Computed values

When Li15Si4 (space group I-43d) is calculated with PBE+D4 (remark: doubtful), the average DOS within approximately ±0.4 eV of the Fermi level is 0.245 states/eV per atom.
When CaC2-type BaO$_2$(001) (6.9 Å film) is calculated with r²SCAN+rVV10, the E$_{surf}$ is 0.5 J m⁻².